* YRh2PtB (space group P4/mmm): AM05 N(E) within ~0.2 eV of EF 0.056 states/eV per atom
* Rh3Cu (space group P4/mmm), cell parameters taken from Ag3Cu: DFT-LDA N(E) within ~0.2 eV of EF 1.340 states/eV per atom
* YV2Al4 (space group I4/mmm), cell parameters taken from YNb2Al4: DFT (r2SCAN) N(E) within ~0.2 eV of EF 0.575 states/eV per atom
* Heusler TaNi2Ga, cell parameters taken from HfNi2Ga: DFT-LDA N(E) within ~0.2 eV of EF 0.557 states/eV per atom, average Fermi velocity 3.683 10⁵ m/s, maximum local spin moment 0.000 μB
* NbRuCo2 (space group P4/mmm): DFT (PBEsol) N(E) within ~0.2 eV of EF 1.026 states/eV per atom, average Fermi velocity 3.323 10⁵ m/s, Hill shear modulus 137.1 GPa, E_Hill 352.1 GPa, stiffness matrix element C11 389.0 GPa, stiffness matrix element C12 239.4 GPa
* CaY2Pt3 (space group P4/mmm), cell parameters taken from CaSc2Pt3: OFR2 N(E) within ~0.2 eV of EF 0.428 states/eV per atom
* Ru3Ni3Ge2Si (space group P-62m): hybrid DFT (HSE06) N(E) within ~0.2 eV of EF 0.680 states/eV per atom
* Co2N (space group Pnnm), shear strain of +5.4% between the [010] and [100] directions: HLE17 N(E) within ~0.2 eV of EF 0.786 states/eV per atom
* Cr3Si-type Ti3Pt, shear strain of +3% between the [001] and [110] directions: hybrid DFT (HSE06) N(E) within ~0.2 eV of EF 0.849 states/eV per atom, strain energy 1.923 meV/atom, shear stress τ 1.282 GPa
* HfZrCGe (space group P-6m2): optB88-vdW N(E) within ~0.2 eV of EF 0.357 states/eV per atom
* BaLu2O3 (space group P-3m1): LDA+U N(E) within ~0.2 eV of EF 0.370 states/eV per atom
* MnGaGe (space group P4/nmm): WC N(E) within ~0.2 eV of EF 0.521 states/eV per atom, spin polarisation near the Fermi level 16.62 %, maximum local spin moment 2.284 μB [measured: ordered moment 1.66 μB (Cu2Sb type, for Mn, M(I) site)]
* Ge5Si2C (space group P3m1), ε_[11-20] = -1.5%, uniaxial: TASK N(E) within ~0.2 eV of EF 0.053 states/eV per atom
* Au4InSn3 (space group Pmm2), cell parameters taken from Au4AgSn3: DFT (r2SCAN) N(E) within ~0.2 eV of EF 0.304 states/eV per atom
* Sc3AlO (space group Pmmm), cell parameters taken from Sc3InO: r2SCAN-L N(E) within ~0.2 eV of EF 0.574 states/eV per atom
* Y2InSi (space group Amm2): DFT (PBEsol) N(E) within ~0.2 eV of EF 0.690 states/eV per atom, Hill shear modulus 48.92 GPa, E_Hill 121.3 GPa, direction-averaged ωp 3.229 eV, ρ × λ (directional average) 18.23 10⁻¹⁶ Ω m², Poisson's ratio νH in the Hill approximation 0.239